Formula, System, Theory, Remark, (-1/0) level relative to the valence band maximum [eV], ∂(ε(0/-1) − E_VBM)/∂P [meV/GPa], Pressure coefficient of the depth of the (0/-1) charge transition level below the conduction band edge [meV/GPa]
monoclinic HfO₂, "Ba–W defect pair (BaHf–WHf), most favourable atomic arrangement for each defect charge", DD-r²SCAN, its two charges lie on unlike sites or axes; not checked against measurements, 3.78, 29, -21
4H-SiC, "Sc-on-Si substitution next to a vanadium-on-Si substitution, most favourable atomic arrangement for each defect charge", HSE06, its two charges lie on unlike sites or axes; not checked against measurements, 1.65, 14, -12